Simulation summary

S5SiSr2Zn (space group P4/nmm) was studied in r2SCAN meta-GGA, where its total magnetic moment per atom equals 0.00 μB per atom.